Computed values

## ordered PbZr0.5Ti0.5O3 (I4mm, #107)
r2SCAN meta-GGA results
remark: doubtful: the cell and its end members may not have kept one structure
ΔE_mix vs. P4mm PbTiO3 and P4mm PbZrO3: 5.647 meV per atom